Ag2SnTe3 (Imm2) | r²SCAN+rVV10 | G: 11.5 GPa | modulus of elasticity in tension: 31.6 GPa | Poisson's ratio ν: 0.38 | ρ_calc: 6.03 g/cm^3 | bulk modulus of elasticity: 43.3 GPa | universal anisotropy: 1.4
C14H10N6 (P-1) | r²SCAN+rVV10 | G: 5.3 GPa | modulus of elasticity in tension: 14.0 GPa | Poisson's ratio ν: 0.33 | ρ_calc: 1.49 g/cm^3 | bulk modulus of elasticity: 13.1 GPa | universal anisotropy: 2.2